1. CaY2SnO6 in R3, +1.5% biaxial strain in the (10-10) plane: DFT-PBEsol volume per atom 14 Å³/atom
2. CsRbNa2Cd2O4 in Cm, No. 8: r2SCAN+D3(BJ) ε(0) 11
3. MgZnS2 in P3m1, No. 156, +2.4% isotropic strain within the (0001) plane: vdW-DF3-opt2 computed energy band gap 2.1 eV
4. Ta6PtAg in Pm-3: DFT-PBEsol isotropic shear modulus μ (Hill approximation) 91.40 GPa, E_Hill 241.1 GPa, elastic constant C11 428.7 GPa, elastic constant C12 118.7 GPa, elastic constant C44 63.24 GPa, Poisson's ratio (Hill) 0.319
5. Rb2NaRhI4Br2 in C2/m, No. 12: r2SCAN+D3(BJ) (remark: doubtful) conduction-band effective mass 0.90 m_e
6. BAl6P6As in R3m, No. 160: DFT-PBEsol (remark: without LO-TO splitting) top zone-centre optical mode 704 1/cm
7. Mg6IrRh2 in P-3m1, No. 164: DFT-PBEsol incompressibility 87 GPa
8. Au6In in P4/mmm, No. 123, lattice parameters set to Au6Ag values: DFT-HSE06 computed energy band gap 0.0 eV
9. Ag2Pd3Zn in P4/mmm: N12 (remark: without LO-TO splitting) top zone-centre optical mode 214 1/cm
10. CaAl2Te4 in I422: rev-vdW-DF2 (remark: doubtful) direction-averaged hole mass mh (harmonic mean) 0.478 m_e
11. SrAlSn in P-6m2, No. 187: DFT-PBEsol elastic Debye temperature θD 276.1 K
12. LaY2Al9 in R-3m, No. 166: DFT-r2SCAN formation energy -0.5 eV per atom
13. BeHF in I2_12_12_1, No. 24, -1% isotropic strain within the (100) plane: DFT-PBEsol ε(0) 4
14. CsBaSb in P4/nmm, No. 129: TASK conduction-band effective mass 1.02 m_e
15. Ba4Zn2AsP3 in Cm: PET-MAD-S 1.6+D3(BJ) (machine-learned potential) incompressibility 47 GPa
16. pseudobrookite-type dialuminium titanium pentaoxide, -0.75% isotropic strain within the (100) plane: rigid-ion Morse (force field) (remark: doubtful: it relaxed to a cell whose proportions differ from the given one's by over 8%) volume per atom 10 Å³/atom